DFT results

H/Si(111) (1 ML, on-top sites), ordered monolayer of the alkyne C10H18 (Si-H* + R-C≡CH → Si-CH=CHR*, R = octyl), 5.21 molecules per square nanometre, with 2 in the computational cell by rev-vdW-DF2 (remark: this kind of calculation missed its lab check; such changes were mostly too negative) -> change in work function on coating (the step in the vacuum level, with no band bending) -1.14 eV
CuAu-I ordered InGaAs2, Si-vacancy pair (Si_In–V_Ga), alloy with ordered site occupancies, energetically preferred defect structure taken separately for each charge by r²SCAN (remark: not checked against measurements) -> transition level above valence band (-1/-2) 0.23 eV, pressure coefficient of the transition level's height above the valence band (-1/-2) 1 meV/GPa, pressure coefficient of the transition level's depth below the conduction band (-1/-2) 95 meV/GPa
gaseous BCl2(hmds), hmds: bis(trimethylsilyl)amido by PBE0-D3(BJ) -> dipole moment 2.79 D, HOMO energy -7.57 eV, calculated HOMO-LUMO gap 7.13 eV, zero-point energy 622.0 kJ/mol, standard entropy at 298 K 580 J/(mol K), harmonic wavenumber of the strongest infrared band 1339 cm-1
diffusion of the Si self-interstitial along the (114)[1-10] symmetric tilt grain boundary in C11b MoSi2 by r²SCAN (remark: not checked against measurements) -> migration barrier (along [1-10]) 0.32 eV, migration barrier (along [22-1]) 1.57 eV, migration barrier in the easiest direction minus the bulk's -0.10 eV, migration barrier in the easiest direction minus the bulk's, plus the segregation energy -3.88 eV